{"formula": "MnPtAsO6", "sg": "P-31c, #163", "xc": "DFT-r2SCAN", "volume [Å³/atom]": 10.2}
{"formula": "TlIn3", "sg": "P4/mmm, #123", "xc": "DFT-r2SCAN", "volume [Å³/atom]": 27.4}